1. Pd2Pt2Br7Cl, sheet: LDA (remark: doubtful: it includes the strain energy of another functional's geometry) mixing enthalpy ΔH_mix with respect to PdPtCl4 and PdPtBr4 in the same 2D structure 4.331 meV atom⁻¹